First-principles data

compound & symmetry & method & formation energy [eV per atom] \\
\hline
Zr3TiO8 & Fmm2 & DFT (r2SCAN) & -3.62 \\
TlBa2CaCu2O7 & P4/mmm & r2SCAN+rVV10 & -1.89 \\
AlTi$_{4}$N$_{3}$ MAX phase & - & DFT (r2SCAN) & -1.64 \\
LiCd$_{2}$Ge & F-43m, cubic & DFT (r2SCAN) & -0.02 \\